(001)-oriented TiCu₄S₄ surface (space group #121), Cu termination above 2 S
functional: DFT-r2SCAN
surface energy: 0.3 J/m2